Task: estimate the r²SCAN+D3(BJ)-ATM result for a neutral N vacancy (site 1 of 2) in In8N3As5 [I-4m2] (32-atom cell).
Answer: average DOS within approximately ±0.4 eV of the Fermi level 0.243 states/eV per atom

Q: What does mBEEF give for Mg4Rh2Ag3 [P-3m1]?
A: The average DOS within approximately ±0.2 eV of the Fermi level is 0.301 states/eV per atom.